{"formula": "Mg₂AlBiO₆", "sg": "R3", "xc": "DFT-PBEsol", "atomic volume [A^3/atom]": 10.7}
{"formula": "scheelite strontium tungsten oxide", "sg": "I4₁/a", "case": "uniaxially strained by +1.5% along [110]", "xc": "GLLB-SC", "calculated Eg [eV]": 6.97}
{"formula": "Rh₂CuAl", "sg": "Fm-3m", "xc": "revTPSS", "atomic volume [A^3/atom]": 12.9}
{"formula": "Ga₃BP₃Sb", "sg": "Amm2", "case": "using the Al₃BP₃Sb cell parameters", "xc": "RS-DDH", "calculated Eg [eV]": 1.36}
{"formula": "MnNi7", "sg": "Fm-3m", "xc": "TM", "near-Fermi-level density of states (DOS, window half-width ≈ 0.2 eV) [states/eV per atom]": 1.028, "spin polarization near the Fermi level [%]": -62.44, "highest spin moment of any atom [μ_B]": 3.298}
{"formula": "KMgTlF₄", "sg": "I4mm", "xc": "mBEEF", "formation enthalpy [eV per atom]": -3.05}
{"formula": "MnSeTe", "sg": "P3m1", "xc": "MS2", "near-Fermi-level density of states (DOS, window half-width ≈ 0.2 eV) [states/eV per atom]": 0.319, "mean Fermi velocity ⟨vF⟩ [10⁵ m/s]": 4.806, "spin polarization near the Fermi level [%]": 69.46, "highest spin moment of any atom [μ_B]": 3.327}
{"formula": "RbAlIn₂Cl₆", "sg": "R3", "xc": "hybrid DFT (HSE06)", "electron effective mass [m_0]": 1.40}